Calculated properties

[PBE] HfTiMo₂S₈ (C2/m): DOS near EF (about ±0.4 eV) = 0.553 states/eV per atom
[PBE+D3(BJ)] MoSeTe (P3m1), -0.75% biaxial strain parallel to (0001): relative change in the (0001) interplanar spacing = 0.323 %